Computed values

bilayer of H-MoSeTe (Se-Mo-Te from the bottom) on H-MoSeTe (Te-Mo-Se from the bottom) in AbA AbA stacking, stacking order: bottom → top, anions: uppercase by r2SCAN+rVV10 (remark: not checked against measurements) → total energy relative to the AbA BcB configuration 85.66 meV per unit cell, interlayer distance between facing atomic planes 3.844 angstrom